DFT results

We ran DFT (r2SCAN) on Pd2Ti3 (P4/mmm, no. 123) and found that its theoretical density is 7.49 g/cm^3, its energy relative to competing phases is 57 meV per atom, its E_coh per atom is 4.89 eV/atom and its total density of states (TDOS) at E_F is 0.90 per eV per atom. When AlNbTiC (P63mc, no. 186) is calculated with DFT (r2SCAN), the theoretical density is 5.27 g/cm^3, the energy relative to competing phases is 0 meV per atom, the E_coh per atom is 6.30 eV/atom and the total density of states (TDOS) at E_F is 0.32 per eV per atom. We ran DFT (r2SCAN) on HfSr2O4 (P42/ncm, no. 138) and found that its theoretical density is 6.51 g/cm^3, its energy relative to competing phases is 11 meV per atom and its E_coh per atom is 6.49 eV/atom. When Ca2CuIn3 (P3m1) is calculated with DFT (r2SCAN), the theoretical density is 5.41 g/cm^3, the energy relative to competing phases is 86 meV per atom, the E_coh per atom is 2.95 eV/atom and the total density of states (TDOS) at E_F is 0.46 per eV per atom. We ran DFT (r2SCAN) on Pd6KSe2 (P4/mmm, no. 123) and found that its theoretical density is 8.10 g/cm^3, its energy relative to competing phases is 41 meV per atom, its E_coh per atom is 3.75 eV/atom and its total density of states (TDOS) at E_F is 0.89 per eV per atom. When beta-SnSe is calculated with r2SCAN+rVV10, the theoretical density is 6.21 g/cm^3, the energy relative to competing phases is 20 meV per atom and the E_coh per atom is 3.54 eV/atom. Experimentally, SnSe (Pnma) has a density of 6.179 g/cm³ (273 K) and a cohesive energy of 619 kJ/mol (heats of formation). We ran optB86b-vdW on 2H-WSe2 (P63/mmc, no. 194) and found that its theoretical density is 9.18 g/cm^3 and its energy relative to competing phases is -553 meV per atom. Experimentally, it has a density of 9.2 g/cm³ (hexagonal, 298 K). We ran r2SCAN+rVV10 on MgInBr3 (P63/mmc) and found that its theoretical density is 4.32 g/cm^3, its energy relative to competing phases is 52 meV per atom and its E_coh per atom is 3.04 eV/atom. When CdMg2S3 (P-3m1, no. 164) is calculated with r2SCAN+rVV10, the theoretical density is 3.87 g/cm^3, the energy relative to competing phases is 29 meV per atom and the E_coh per atom is 3.73 eV/atom. When Zr3N2 (Immm, no. 71) is calculated with DFT (r2SCAN), the theoretical density is 6.84 g/cm^3, the E_coh per atom is 6.93 eV/atom and the total density of states (TDOS) at E_F is 0.387 per eV per atom. We ran DFT (r2SCAN) on Mg5SeS4 (I4/mmm, no. 139) and found that its theoretical density is 3.00 g/cm^3, its energy relative to competing phases is 13 meV per atom and its E_coh per atom is 3.91 eV/atom. When Ag2InGaTe2Se2 (C2) is calculated with r2SCAN+rVV10, the theoretical density is 5.86 g/cm^3, the energy relative to competing phases is 24 meV per atom and the E_coh per atom is 3.20 eV/atom.